{"compound": "TaN", "space_group": "P-6m2", "system": "free-standing 0.72 nm thick (0001) film, 5 atomic layers, both faces Ta-terminated", "method": "r2SCAN", "remark": "magnetic here, unlike the bulk, perhaps spuriously; functionals differ widely on its moments; another spin state competes", "density of states at the Fermi level [states/(eV atom)]": 0.448}
{"compound": "bond scission in a free WOCl4(OH2) molecule to form WOCl4 and H2O", "method": "PBE0-D3(BJ)//ωB97X-D3(BJ)", "remark": "not checked against measurements", "bond dissociation energy (BDE) at 0 K [eV]": 0.57}
{"compound": "dissociation of adsorbed HCOOH into adsorbed HCOO and H on Rh(111)", "method": "optB88-vdW//rev-vdW-DF2", "remark": "not checked against measurements", "energy change of the surface reaction, each species adsorbed on its own [eV]": -0.61}
{"compound": "aqueous conversion of [Ru(C2HO4)(H2O)5]²⁺ (octahedral, doublet, ligand bound by 1 carboxyl O, protonated at carboxyl O) to [Ru(C2HO4)(H2O)4]²⁺ (octahedral, doublet, ligand bound by 2 carboxyl O, protonated at carboxyl O)", "system": "balanced by liquid water; ligand, in any protonation state: oxalate", "method": "r2SCAN-D4/SMD//B3LYP-D4 with no outer waters", "remark": "not checked against measurements", "ΔG° at 25 °C [kJ mol⁻¹]": -0.8}
{"compound": "amorphous SiO2 with 4.1 OH per nm², carrying the product of O-H* + RuCpEt(CO)2 → O-Ru(C5H5)(CO)2* + C2H6", "system": "reaction Ru(C5H5)(CO)2* + H2 → RuH(C5H5)(CO)2* + H* (with that H on an atom that held the fragment, and then RuC7H6O2 leaves to the gas), 1.45 nm² cell", "method": "r2SCAN+rVV10", "remark": "one patch of a glass that a learned potential made; the precursor's own reaction is doubtful; the slab has a lower form", "q_B(reacting O, TS) from Bader charge analysis [e]": -1.54, "q_B(reacting Ru, TS) from Bader charge analysis [e]": 0.94}
{"compound": "isolated Ca⁰–W⁰ atom pair", "system": "lowest electronic state found, the interaction energy over the bare nuclei's repulsion", "method": "scalar-relativistic r2SCAN", "remark": "not checked against measurements; lacks spin-orbit coupling, which matters here", "interatomic screening function at 1.6 Å separation": 0.000682, "interatomic screening function at 1.8 Å separation": 0.000296, "interatomic screening function at 2 Å separation": 0.000128, "interatomic screening function at 2.2 Å separation": 2.81e-05, "interatomic screening function at 2.4 Å separation": -3.32e-05, "interatomic screening function at 2.6 Å separation": -0.000105}
{"compound": "aniline adsorbed on AlN(0001), with NH2 on three in four of the top Al atoms and NH3 on the rest", "system": "coverage 1.00 per nm², intact", "method": "r2SCAN+rVV10", "remark": "the slab has an unscreened polarization field", "energy cost of deforming the surface to its adsorbed geometry [eV]": 0.03, "adsorbate deformation energy [eV]": 0.01, "interaction energy between the deformed adsorbate and the deformed surface [eV]": -0.68, "nonlocal dispersion component of E_ads [eV]": -0.36}
{"compound": "F⁻ attack on SiCl2(OH)-Cl in water with cleavage of the Si–Cl bond", "system": "3 further explicit waters, etchant at 1 mol/L, an alternative to the lowest path found, associative path", "method": "LC-ωPBE-D3(BJ)/SMD//B3LYP-D4", "remark": "this method missed its lab check", "Gibbs free energy of activation ΔG‡ at 25 °C for the greatest climb from the reactants or any previously reached minimum [kJ mol⁻¹]": 47.7}
{"compound": "(0001) face of bare cobalt", "system": "ordered monolayer of the carboxylic acid C7H6O2 (R-COOH → RCOO* + ½ H2, R = phenyl), 3.17 molecules per nm², 1 per cell", "method": "rev-vdW-DF2", "average number of bonds to the surface [per molecule]": 2, "average O(molecule)–Co(surface) bond distance [Å]": 1.96}
{"compound": "polar orthorhombic (Pca21) HfO2 with Sn on 6.25% of the cation sites", "system": "(001) film at +2% biaxial strain, one quasi-random Hf30Sn2O64 cell, single domain, axis 1 the long one and 3 along the polarization as counted from fluorite", "method": "r2SCAN+rVV10", "remark": "not checked against measurements", "elastic stiffness constant C44 [GPa]": 91, "elastic stiffness constant C55 [GPa]": 68, "elastic stiffness constant C66 [GPa]": 111}
{"compound": "transition state for diffusion of H into the Al-terminated θ-CuAl2(001) surface", "system": "the most weakly bound atom of an adsorbed layer of 9.6 H atoms/nm² (7 per cell), with the others left on the surface, between its most stable site on the surface and that up to 2.15 Å deep", "method": "rev-vdW-DF2", "remark": "the saddle leads to a state with another adatom moved", "vertical offset of H above the highest atoms of the clean substrate [Å]": -0.90, "H–Al nearest-neighbour distance [Å]": 1.92, "distance from H to its nearest H neighbor in the adlayer [Å]": 2.86, "AIM atomic charge q_H [e]": -1.02}
{"compound": "thermal ALD of CoAl on Al/Co-terminated CoAl(110) from Co(iPr-amd)2, then AlH(CH3)2", "system": "doses: 10 Pa for 2 s then 100 Pa for 10 s, with 5 s purges, iPr-amd: N,N'-diisopropylacetamidinate", "method": "a mean-field microkinetic model on r2SCAN+rVV10//rev-vdW-DF2 (worse than guessing on published processes)", "remark": "this model missed its lab check; the precursor already loosens a ligand as it lands; the model has no sink for the precursor's carbon, so any that stays limits growth; the precursor may be bound too weakly, as this method favours another spin; the slab's lower magnetic state isn't used; the cycles deposit an excess of the co-reactant's metal, with solid C favoured; the co-reactant alone keeps depositing its own metal", "net Al loading per cycle at T = 300 °C [atoms/nm²]": 29, "net Co loading per cycle at T = 300 °C [atoms/nm²]": 0.00}
{"compound": "indium gallium zinc oxide", "space_group": "P2/m", "system": "nearest-neighbor V_O–Li_Zn pair, Ga and Zn ordered in rows, charge -1, on the O site with 1 Zn at 1.98 Å and 3 In at 2.15 to 2.17 Å", "method": "r2SCAN", "remark": "the vacancy's electrons may be shared out unevenly", "⟨q_Bader⟩ over 2 Ga atoms at 3.4 Å from the defect centre [e]": 1.92, "Bader partial charge q on one oxygen atom lying 3.7 Å from the defect center [e]": -1.27, "⟨q_Bader⟩ over 2 Ga atoms at 3.8 Å from the defect centre [e]": 1.92, "⟨q_Bader⟩ over 2 O atoms at 3.9 Å from the defect centre [e]": -1.30, "Bader partial charge q on one zinc atom lying 3.9 Å from the defect center [e]": 1.33}
{"compound": "dissociation of adsorbed CH3 into CH2* and H* on Si-terminated Mo3Si(110)", "method": "harmonic transition-state theory on rev-vdW-DF2", "remark": "this method missed its lab check on barriers", "log10 k_fwd (s⁻¹) at 200 °C": 3.8, "log10 k_fwd (s⁻¹) at 300 °C": 5.2, "log10 k_fwd (s⁻¹) at 400 °C": 6.2, "log₁₀(k_−1/s⁻¹), reverse step, per site with θ = 1 for each reacting adsorbate, T = 300 °C": 11.3}
{"compound": "2D SnSe (monolayer, SnS prototype)", "system": "at -4% biaxial strain, in a form with no polar shift, on the polar form's lattice", "method": "r2SCAN+rVV10", "remark": "not checked against measurements", "total energy with respect to the polar structure [meV per 4-atom cell]": 21.20}
{"compound": "reaction Rh(acac)(CO)2* → Rh(CH3C(O)CHC(CH2)O)(CO)2* + H* on Si-terminated MnP-type RhSi(011) (axes b < a < c)", "system": "acac: acetylacetonate", "method": "rev-vdW-DF2", "remark": "this method missed its lab check", "barrier height from the adsorbed reactant to the transition state [eV]": 0.38, "transition-state energy referenced to the vapor-phase reactant [eV]": -2.54}